Simulation summary

compound & symmetry & theory & birefringence & refractive index \\
\hline
Mg3IrO6 & R-3 & HSE06, on the structure from r²SCAN, of the electrons alone, at long wavelengths & 0.075 & 2.256 \\